Calculations on monoclinic InSbO4 [P21/c] with r2SCAN yield an elastic constant C46 of -47.7 GPa.
With r2SCAN, we obtain for tetragonal SrTiRhP2 [I-4m2] an elastic constant C11 of 145 GPa, an elastic constant C12 of 71.6 GPa, an elastic constant C13 of 56.5 GPa, an elastic constant C33 of 95.2 GPa, an elastic constant C44 of 24.5 GPa and an elastic constant C66 of 42.7 GPa.